First-principles data

## PdRhCa2 [No. 225]
PBEsol results
electronic density of states near the Fermi level (within about 0.4 eV): 0.404 states/eV per atom

## Al2CuZr [No. 123], Zn_{Al} defect, sublattice concentration 1/16
r2SCAN results
electronic density of states near the Fermi level (within about 0.4 eV): 0.401 states/eV per atom

## Mo3TiS2Se6 [No. 156], neutral V_{S} defect (site 1 of 2), calculated in a cell of 48 atoms
GFN1-xTB (tight binding) results
remark: doubtful: it relaxed to a cell whose proportions differ from the given one's by over 8%
electronic density of states near the Fermi level (within about 0.4 eV): 0.363 states/eV per atom

## Ga9Hf2Sc [No. 123], neutral V_{Sc} defect, calculated in a cell of 48 atoms
HISS results
electronic density of states near the Fermi level (within about 0.4 eV): 0.287 states/eV per atom

## GaIn4AsSb4 [No. 160], neutral V_{Sb} defect (site 2 of 4), calculated in a cell of 30 atoms
HSE06 results
electronic density of states near the Fermi level (within about 0.4 eV): 0.098 states/eV per atom

## Ni6PtCo [No. 187], neutral Co_{Ni} defect (site 1 of 2), calculated in a cell of 24 atoms
r2SCAN results
electronic density of states near the Fermi level (within about 0.4 eV): 1.224 states/eV per atom
spin polarisation in the vicinity of the Fermi level: -74.90 %
net μ_spin per cell: 21.45 Bohr magnetons
highest spin moment of any atom: 2.099 Bohr magnetons

## Zr2Hf2CN3 [No. 156], Sn_{Zr} defect (next to 6 N), sublattice concentration 1/8
LAK results
electronic density of states near the Fermi level (within about 0.4 eV): 0.263 states/eV per atom

## Al2PtRh [No. 65], neutral V_{Pt} defect, calculated in a cell of 32 atoms
r2SCAN results
electronic density of states near the Fermi level (within about 0.4 eV): 0.301 states/eV per atom

## AuCu7Sn8 [P2/m], neutral Cu vacancy (site 4 of 5), 32-atom cell
AM05 results
electronic density of states near the Fermi level (within about 0.4 eV): 0.349 states/eV per atom

## CoRe2O8 [P-3], neutral O vacancy (1-fold site), 33-atom cell
r2SCAN+rVV10 results
electronic density of states near the Fermi level (within about 0.4 eV): 0.079 states/eV per atom
spin polarisation in the vicinity of the Fermi level: -62.31 %
net μ_spin per cell: 9.001 Bohr magnetons
highest spin moment of any atom: 2.683 Bohr magnetons

## Ti2CN [No. 2], P_{C} defect (site 1 of 2), sublattice concentration 1/6
HSE12s results
electronic density of states near the Fermi level (within about 0.4 eV): 0.267 states/eV per atom

## Zr8Ge2C3N3 [No. 164], neutral V_{C} defect (site 2 of 2), calculated in a cell of 48 atoms
HSE06 results
electronic density of states near the Fermi level (within about 0.4 eV): 0.292 states/eV per atom

## WNbS3Se [No. 156]
BEEF-vdW results
electronic density of states near the Fermi level (within about 0.4 eV): 0.387 states/eV per atom

## SnGe2 [No. 8], Si_{Sn} defect (next to 1 Ge and 3 Sn), sublattice concentration 1/12
vdW-DF2 results
remark: doubtful: the average over energy may be far from the value at the Fermi level itself, and can even change the other way
electronic density of states near the Fermi level (within about 0.4 eV): 0.087 states/eV per atom

## Al5W [No. 182], vanadium dopant on an Al site (site 1 of 3), sublattice concentration 1/40
r2SCAN results
electronic density of states near the Fermi level (within about 0.4 eV): 0.243 states/eV per atom

## AlZn2Ti5 [No. 139], vanadium dopant on a Ti site (next to 4 Al and 8 Ti), sublattice concentration 1/20
r2SCAN results
electronic density of states near the Fermi level (within about 0.4 eV): 0.969 states/eV per atom

## TaTiV3W [R3m]
vdW-DF2 results
electronic density of states near the Fermi level (within about 0.4 eV): 1.269 states/eV per atom

## PdTi2N [No. 194], neutral Pd_{i} defect, calculated in a cell of 32 atoms
LDA results
electronic density of states near the Fermi level (within about 0.4 eV): 0.746 states/eV per atom

## ScTe (scandium monotelluride) [No. 194]
TM results
electronic density of states near the Fermi level (within about 0.4 eV): 0.655 states/eV per atom

## NiRhLa2B2N2 [No. 115], neutral V_{N} defect, calculated in a cell of 32 atoms
r2SCAN+rVV10 results
electronic density of states near the Fermi level (within about 0.4 eV): 0.327 states/eV per atom

## Mo2V3Hf2 [No. 12]
PBEsol results
electronic density of states near the Fermi level (within about 0.4 eV): 1.330 states/eV per atom

## Fe4MoHf [No. 216], Zr_{Hf} defect, sublattice concentration 1/4
PBEsol results
electronic density of states near the Fermi level (within about 0.4 eV): 1.402 states/eV per atom
spin polarisation in the vicinity of the Fermi level: -2.00 %
net μ_spin per cell: 15.65 Bohr magnetons
highest spin moment of any atom: 1.173 Bohr magnetons

## Ti3Te2 [No. 139], neutral V_{Te} defect, calculated in a cell of 45 atoms
mBEEF results
electronic density of states near the Fermi level (within about 0.4 eV): 0.840 states/eV per atom

## ZnPd5Hf [No. 123]
PBEsol results
electronic density of states near the Fermi level (within about 0.4 eV): 0.609 states/eV per atom

## RhLa4O7 [No. 12], neutral V_{O} defect (site 3 of 4), calculated in a cell of 36 atoms
PBEsol results
electronic density of states near the Fermi level (within about 0.4 eV): 0.171 states/eV per atom

## PdSc3O [No. 63], N_{O} defect, sublattice concentration 1/6
r2SCAN results
electronic density of states near the Fermi level (within about 0.4 eV): 0.747 states/eV per atom

## Al4Ru5Ta [No. 2], neutral V_{Al} defect (site 1 of 2), calculated in a cell of 30 atoms
HSE06 results
electronic density of states near the Fermi level (within about 0.4 eV): 0.521 states/eV per atom

## Al3ZnAg4Ca2 [No. 115]
HSE06 results
electronic density of states near the Fermi level (within about 0.4 eV): 0.398 states/eV per atom

## Ta2W3Mo3 [Pmm2], Ti substituting for Mo (next to 4 Mo, 2 Ta and 2 W), 1 in 12
HSE06 results
electronic density of states near the Fermi level (within about 0.4 eV): 0.423 states/eV per atom

## Si2CGe [No. 8]
PBEsol results
electronic density of states near the Fermi level (within about 0.4 eV): 0.153 states/eV per atom

## Ti3VSi2Ge2 [Pmmm], neutral Ge vacancy, 32-atom cell
vdW-DF2 results
electronic density of states near the Fermi level (within about 0.4 eV): 0.744 states/eV per atom

## Cu2GeTe3 (copper germanium telluride) [No. 8]
HISS results
electronic density of states near the Fermi level (within about 0.4 eV): 0.071 states/eV per atom